{"compound": "Zr2RuGa3 intermetallic", "space_group": "P63/mmc", "system": "(10-10) facet, film thickness 13.5 Å", "method": "r2SCAN+SOC", "near-Fermi-level density of states (DOS, window half-width ≈ 0.2 eV) [states/eV per atom]": 0.740}